crystal	symmetry	system	functional	calculated energy band gap [eV]
Ba3Ti2SnO9	#8	at the lattice parameters of Pb3Ti2SnO9	HSEsol	4.13